Simulation summary

1. [V(H3SiO4)(H2O)5]2+ in water, octahedral, triplet, ligand bound by 1 O, protonated at O ×3; ligand, in any protonation state: silicate: ωB97M-V/SMD//B3LYP-D4 with no outer waters HOMO energy -10.120 eV, LUMO energy (may be a diffuse state) -0.623 eV, continuum solvation energy -903.8 kJ/mol, dipole moment (about the center of mass) 15.19 D
2. [WOF5]²⁻ dianion in the aqueous phase, octahedral, one unpaired electron: ωB97M-V/SMD//B3LYP-D4 with no outer waters HOMO energy -7.112 eV, LUMO energy (may be a diffuse state) 1.133 eV, continuum solvation energy -836.4 kJ/mol, dipole moment (about the center of mass) 0.99 D
3. [Cu(C6H15NO3)(H2O)]2+ in water, trigonal bipyramidal, doublet, ligand bound by 3 alcohol OH and 1 amine N, protonated at coordinated alcohol O ×3; ligand, in any protonation state: triethanolamine: ωB97M-V/SMD//B3LYP-D4 with no outer waters (remark: a structure keeps a stray imaginary mode) HOMO energy -10.463 eV, LUMO energy (may be a diffuse state) -1.304 eV, continuum solvation energy -807.1 kJ/mol, dipole moment (about the center of mass) 2.76 D
4. aqueous [Au(C2H3O2)2]⁻, linear, singlet, ligand bound by 2 carboxyl O; ligand, in any protonation state: acetate: ωB97M-V/SMD//B3LYP-D4 with no outer waters HOMO energy -9.232 eV, LUMO energy (may be a diffuse state) 1.031 eV, continuum solvation energy -232.7 kJ/mol, dipole moment (about the center of mass) 0.22 D
5. Ta(C4H3O5)(OH)3⁻ (aq), distorted octahedral, singlet, ligand bound by 1 alcohol O and 2 carboxyl O; ligand, in any protonation state: L-malate: ωB97M-V/SMD//B3LYP-D4 with no outer waters HOMO energy -9.866 eV, LUMO energy (may be a diffuse state) 0.811 eV, continuum solvation energy -268.8 kJ/mol, dipole moment (about the center of mass) 7.75 D
6. aqueous [B(C6H5O7)(OH)]⁻, tetrahedral, singlet, ligand bound by 1 alcohol O and 2 carboxyl O, protonated at carboxyl O; ligand, in any protonation state: citrate: ωB97M-V/SMD//B3LYP-D4 with no outer waters HOMO energy -10.137 eV, LUMO energy (may be a diffuse state) 0.786 eV, continuum solvation energy -240.5 kJ/mol, dipole moment (about the center of mass) 5.20 D
7. [Ge(C2H4NO2)2(OH)4]²⁻ dianion in the aqueous phase, octahedral, singlet, ligand bound by 2 amine N; ligand, in any protonation state: glycinate: ωB97M-V/SMD//B3LYP-D4 with no outer waters HOMO energy -9.497 eV, LUMO energy (may be a diffuse state) 0.812 eV, continuum solvation energy -827.1 kJ/mol, dipole moment (about the center of mass) 22.31 D
8. [Ru(C2H7NO)(OH)(H2O)4]⁺(aq), octahedral, singlet, ligand bound by 1 amine N, protonated at alcohol O; ligand, in any protonation state: ethanolamine: ωB97M-V/SMD//B3LYP-D4 with no outer waters HOMO energy -7.588 eV, LUMO energy (may be a diffuse state) 0.532 eV, continuum solvation energy -336.7 kJ/mol, dipole moment (about the center of mass) 12.11 D